- protolytic elimination of H₂ from GeH₄ + (CH₃)₃CNH₂ to form GeH₃NHC(CH₃)₃ in the gas phase: r2SCAN-D4//ωB97X-D3(BJ) reaction enthalpy at 298 K 12.7 kJ/mol
- the gas-phase reaction CH2CCHNH2 → CH2CCNH + H2: r2SCAN+rVV10//PBE0-D3(BJ) (remark: not checked against measurements) reaction enthalpy at 298 K 129.0 kJ/mol